First-principles data

crystal; case; functional; remark; E_form (E_F at midgap) [eV]; most stable charge state with the Fermi level at midgap [e]; defect formation energy of the -1 charge state for E_F at the valence band edge [eV]; defect formation energy of the -2 charge state for E_F at the valence band edge [eV]
zinc-blende GeSi; beryllium incorporated on the germanium sublattice, using elemental reference phases for the atomic chemical potentials; HSE; not checked against measurements; 1.38; -2; 2.07; 2.48